Simulation summary

Calculations on an O atom (bonded to 3 Ga; to 1 In and 3 Ga without the defect; 2.44 Å from the defect) at an O vacancy (charge +2; the missing O was bonded to 1 In and 2 Ga; nearest metals Ga at 2.1 Å, In at 2.2 Å, Ga at 2.4 Å, Zn at 3.0 Å and Ga at 3.0 Å) in InGaZnO4 (amorphous, quench rate = 270 K/ps) with HSE06 on r²SCAN geometries (remark: such values missed their lab check; a learned potential made the glass; includes a lasting rearrangement of the glass) yield a ¹⁷O C_Q of 3.85 MHz.